{"compound": "TaSi2 (tantalum disilicide)", "space_group": "P6222, no. 180", "system": "B bound to the Si vacancy", "method": "DFT (r2SCAN)", "remark": "not checked against measurements", "log10 of the vacancies per host atom needed to trap half of the B (100 °C)": -30.4, "log10 of the vacancies per host atom needed to trap half of the B (400 °C)": -17.5, "log10 of the vacancies per host atom needed to trap half of the B (800 °C)": -11.5}